{"compound": "Ti2Ni3Cu3", "space_group": "R32", "system": "(10-10) surface, 9.8 Å film", "method": "MACE-MPA-0 (machine-learned potential)", "surface energy [J/m²]": 1.81}
{"compound": "rhombohedral PbMgF6", "space_group": "No. 148", "system": "(11-20) face, 10.6 Å thick", "method": "r²SCAN+SOC", "remark": "doubtful: it includes the strain energy of another functional's geometry", "surface energy [J/m²]": 0.72}